Computed values

| Compound | Symmetry | System | Functional | Remark | Result |
|---|---|---|---|---|---|
| Gd3Ga5O12 | Ia-3d | interstitial Fe | r2SCAN meta-GGA | with the framework broken | single-atom iron binding energy in the host -4.68 eV |
| TlAg₁₆Al₈B₇S₃₂ | I4̄, tetragonal | - | B3LYP | - | computed bandgap energy 2.9 eV |